DFT results

ordered Mg0.5Cd0.5S0.5Te0.375Se0.125 in I4/mmm | PET-MAD-S 1.6 (machine-learned potential) | Debye temperature ΘD from the average sound velocity: 291.6 K
Sn6AuNi in R-3 | DFT (PBEsol) | incompressibility: 71 GPa
NiAs-type MgSe (11-20) surface, 11.5 Å film | DFT (PBEsol) | electron affinity: 3.7 eV
SnPbMgSe3 in P3m1, neutral missing Se atom (v_{Se}) (next to 3 Pb and 3 Sn), 54-atom cell | evGW0@PBEsol | calculated widest DOS gap near the Fermi level EF: 0.673 eV | calculated energy gap between occupied and unoccupied states: 0.673 eV
HfFeIrGa in F-43m | r2SCAN meta-GGA | lattice constant a: 6.149 Å | mass per unit volume: 14.18 g/cm^3 | mean nearest-neighbour (NN) spacing: 2.663 Å | shortest nearest-neighbor distance: 2.663 Å
La2Rh2Pd in P4/mbm, (101) surface, 6.9 Å film | r2SCAN+SOC | DOS within ~0.2 eV of EF: 0.327 states/eV per atom
AlTa2O6 in P4_2/mnm | MACE-MPA-0 (machine-learned potential) | elastic tensor component C44: 111.3 GPa | Poisson's ratio (Voigt–Reuss–Hill average): 0.298 | aggregate compressional wave velocity VP: 6.838 km/s | transverse acoustic velocity vT in polycrystalline form: 3.667 km/s | Debye temperature ΘD from the average sound velocity: 549.0 K
Al5NiCoTi4 in Pm | rVV10 | enthalpy of formation: -0.4 eV per atom
Ba4CaTe5 in R-3m, (11-20) surface, 9.6 Å film | r2SCAN meta-GGA | E_surf: 0.5 J m-2
Zn3SSe2 (010) surface in Cc, 17.6 Å film | HISS | electron affinity: 3.5 eV
Co2Mn3, (001)-oriented film, about 9 Å thick ({11-21} on the underlying hexagonal axes) | DFT (PBEsol) (remark: doubtful) | lattice constant a: 4.250 Å | b-axis lattice constant: 8.135 Å | mean nearest-neighbour (NN) spacing: 2.308 Å | vertical height h between the lowest and highest atoms: 8.008 Å
Hf2V3Co in R-3m, neutral B interstitial, 24-atom cell | r2SCAN+rVV10+SOC | DOS within ~0.4 eV of EF: 0.886 states/eV per atom